Computed values

DFT (r2SCAN) run on K3BiOSe3 [R3m, No. 160] finished: net magnetization = 0.00 μB/atom
r²SCAN+rVV10 run on Sr3As10P4 [P2_1/c, No. 14] finished: net magnetization = 0.00 μB/atom
r²SCAN+rVV10 run on CaAgI [P-3m1, No. 164] finished: net magnetization = 0.00 μB/atom
r²SCAN+rVV10 run on Nb2CSb2 [P-3m1, No. 164] finished: net magnetization = 0.00 μB/atom